Computed values

InSn (space group P4/mmm) by DFT (LDA) => D(E) averaged from about 0.2 eV below to about 0.2 eV above E_F 0.506 states/eV per atom, average Fermi velocity 11.12 10⁵ m/s